DFT results

ordered Hf0.75Ti0.25O2 [C2/m], -0.8% equibiaxial strain in (001) by r2SCAN => static dielectric constant 61.0
BClBrI [P21/m] by PET-MAD-S 1.6+D3(BJ) (machine-learned potential) => lowest optical phonon at the zone centre (negative if imaginary) 17.22 cm⁻¹